Calculated properties

## orthorhombic Mo2 Se1 Te3 in No. 31, two-dimensional crystal, layer number N = 1
vdW-DF-C09 results
remark: doubtful
E_vac − E_CBM: 3.67 eV